{"formula": "RhTe2/Ge(100) metal-semiconductor junction", "xc": "r²SCAN", "interfacial energy per unit area (γ_int) [J m⁻²]": 0.78}